First-principles data

formula & functional & remark & work function Φ of the detached electrode [eV] & unrelaxed work of adhesion [J m-2] \\
\hline
Ir$_3$Co on an a-Al$_2$O$_3$ substrate & r2SCAN meta-GGA & a learned potential made the glass & 5.03 & 1.51 \\
Zr$_3$Pt on an a-HfO$_2$ substrate & r2SCAN meta-GGA & a learned potential made the glass & 3.37 & 3.56 \\
Mo$_3$Nb on an a-ZrO$_2$ substrate & r2SCAN meta-GGA & a learned potential made the glass & 3.98 & 3.03 \\
ReSi on an a-Al$_2$O$_3$ substrate & r2SCAN meta-GGA & a learned potential made the glass & 4.73 & 1.36 \\
CaIn on an a-Al$_2$O$_3$ substrate & r2SCAN meta-GGA & a learned potential made the glass & 2.76 & 2.30 \\
Pt3Ti on amorphous HfO2 & r2SCAN meta-GGA & a learned potential made the glass & 4.45 & 2.20 \\
NbTi on an a-Al$_2$O$_3$ substrate & r2SCAN meta-GGA & a learned potential made the glass & 3.71 & 3.47 \\
Al$_3$Os on an a-HfO$_2$ substrate & r2SCAN meta-GGA & a learned potential made the glass & 4.06 & 2.20 \\
Sn3Zn on amorphous ZrO2 & r2SCAN meta-GGA & a learned potential made the glass & 4.28 & 0.579 \\
Mo$_3$Re on an a-HfSiO$_4$ substrate & r2SCAN meta-GGA & a learned potential made the glass & 3.89 & 1.81 \\
MoTi on an a-Al$_2$O$_3$ substrate & r2SCAN meta-GGA & a learned potential made the glass & 3.68 & 2.92 \\
ReZr on amorphous HfO2 & r2SCAN meta-GGA & a learned potential made the glass & 3.35 & 3.46 \\